Calculated properties

## GeSi3 (R3m), Ga substituting for Ge, 1 in 7
PET-OMAD-S (machine-learned potential) results
substitution energy: 0.3 eV

## IrO4Ta (Pmn21), La incorporated on the Ta sublattice, 1/4 substitution
vdW-DF-cx results
substitution energy: -1.7 eV

## Cu2SeTe (Pmm2), Ag incorporated on the Cu sublattice (8-fold site), 1/16 substitution
r2SCAN results
remark: doubtful: it includes the strain energy of another functional's geometry
substitution energy: 0.4 eV

## CMoNTa (P3m1), Ti incorporated on the Ta sublattice (next to 6 C), 1/8 substitution
PBE results
substitution energy: -0.4 eV

## 2H-GeSi, Sb incorporated on the Ge sublattice, 1/18 substitution
PBE results
substitution energy: 1.0 eV

## palladium diarsenide (PdAs2) (C2/c), Au incorporated on the Pd sublattice, 1/18 substitution
LDA results
remark: doubtful
substitution energy: 0.7 eV

## BiNbO8Si2 (I-4m2), N incorporated on the O sublattice (2-fold site), 1/24 substitution
PBE results
remark: doubtful: it includes the strain energy of another functional's geometry
substitution energy: 4.1 eV

## In2PSb (P3m1), Te incorporated on the Sb sublattice, 1/9 substitution
PW91 results
remark: doubtful: it includes the strain energy of another functional's geometry
substitution energy: -0.2 eV

## Nb2WCN2 (P3m1), S substituting for N (next to 6 Nb), 1 in 8
PW91 results
remark: doubtful: it includes the strain energy of another functional's geometry
substitution energy: 2.2 eV

## TiCrC2 (R-3m), Mo substituting for Cr, 1 in 7
rev-vdW-DF2 results
remark: doubtful: it includes the strain energy of another functional's geometry
substitution energy: -0.2 eV

## Ge6Si5Sn (P3m1), Bi incorporated on the Sn sublattice, 1/4 substitution
PET-OMat-S (machine-learned potential) results
substitution energy: 0.8 eV

## Sr2PbTiO6 (P4mm), Ta substituting for Ti, 1 in 4
PBE results
substitution energy: -0.2 eV

## Sc4InN5 (C2/m), O substituting for N (next to 6 Sc), 1 in 15
LDA results
remark: doubtful: it includes the strain energy of another functional's geometry
substitution energy: -2.7 eV

## SrHg (Pm-3m), In substituting for Hg, 1 in 16
PBE results
substitution energy: 0.2 eV

## C6Si5Sn (P31m), Ge incorporated on the Si sublattice (site 2 of 2), 1/15 substitution
MACE-MPA-0 (machine-learned potential) results
substitution energy: 1.2 eV

## La5Sb3 (P63/mcm), As incorporated on the Sb sublattice, 1/12 substitution
r2SCAN results
substitution energy: -0.2 eV

## Ge3Si5 (R3m), C substituting for Ge (site 3 of 3), 1 in 12
PBEsol results
substitution energy: 1.7 eV

## 2H-carborundum, N incorporated on the C sublattice, 1/18 substitution
SevenNet-0 (machine-learned potential) results
substitution energy: -1.6 eV

## Al2GaN3 (Cm), Ge incorporated on the Ga sublattice (site 2 of 2), 1/6 substitution
PBE results
substitution energy: 2.7 eV

## β-trisilicon tetranitride, C incorporated on the N sublattice (site 1 of 2), 1/24 substitution
LDA results
remark: doubtful: it includes the strain energy of another functional's geometry
substitution energy: 4.3 eV

## Se4TaW (P-6m2), Nb incorporated on the Ta sublattice, 1/4 substitution
PET-OMat-S (machine-learned potential) results
remark: doubtful: it includes the strain energy of another functional's geometry
substitution energy: -0.1 eV

## LiAl (I41/amd), Au substituting for Li, under -0.75% of biaxial strain in the (001) plane, 1 in 16
PBEsol results
substitution energy: -0.4 eV

## HfSe6SnZr (P3m1), As incorporated on the Se sublattice (site 6 of 6), 1/24 substitution
PET-OMat-S+D3(BJ) (machine-learned potential) results
substitution energy: 2.1 eV

## MoSTe (P3m1), P incorporated on the Te sublattice (site 3 of 4), 1/12 substitution
LDA results
remark: doubtful: it includes the strain energy of another functional's geometry
substitution energy: 0.2 eV